First-principles data

crystal	space group	system	method	transition level above valence band (+1/0) [eV]	transition level below conduction band (+1/0) [eV]	transition level above valence band (0/-1) [eV]	transition level below conduction band (0/-1) [eV]	transition level above valence band (-1/-2) [eV]	transition level below conduction band (-1/-2) [eV]
hexagonal W₂MoSe₆	#187	molybdenum vacancy (V_Mo)	r2SCAN+rVV10 with HSE06 band edges	0.08	1.46	0.39	1.14	0.88	0.65